Computed values

SiOCH, modeled as methylated amorphous SiO₂ with 2.8 Si-CH₃ and 1.4 OH per nm², reaction O-H* + acetone → O-(acetone·H)*, at a gas pressure of 10 Pa, in a 1.45 nm² simulation cell by transition-state theory on HSE06-D3(BJ)//r2SCAN+rVV10 (remark: r2SCAN+rVV10 missed its lab check on sticking probabilities; one patch of a glass that a learned potential made; the product can fall back, so it assumes a further step that takes 1 s; the slab may have a lower form) => log10 of the net rate per site in s⁻¹, ignoring competing reactions (150 °C) -13.9, log10 of the net rate per site in s⁻¹, ignoring competing reactions (250 °C) -11.5, log10 of the net rate per site in s⁻¹, ignoring competing reactions (350 °C) -11.5, log10 of the net rate per site in s⁻¹, ignoring competing reactions (450 °C) -11.9